Computed values

Crystal & Symmetry & Case & Functional & Remark & Zirconium-91 principal hyperfine coupling (smallest in magnitude) [MHz] & ⁹¹Zr principal hyperfine coupling constant of intermediate magnitude [MHz] & Largest-magnitude principal value of the ⁹¹Zr hyperfine tensor [MHz] \\
\hline
tetragonal ZrSiO$_{4}$ (zirconium silicate) & #141 & P–vacancy defect pair (PSi–VZr), charge 0, spin 1/2, about C1 symmetry, nucleus: Zr with 8 O at 1.97 to 2.38 Å, 2.38 Å from the atom with the most spin & HSE06 & this charge is never the stable one; the isotropic part is numerically unsure by about 3 MHz; the isotropic part lacks core polarization & 6.95 & 7.27 & 8.06 \\
monoclinic ZrO2 & P21/c & Au on Zr's site, charge 0, spin 1/2, about C1 symmetry, nucleus: Zr with 7 O at 2.08 to 2.18 Å, 2.08 Å from the atom with the most spin & HSE06 & this charge is never the stable one; the isotropic part is numerically unsure by about 3 MHz; the isotropic part lacks core polarization & 12.6 & 13.7 & 14.4 \\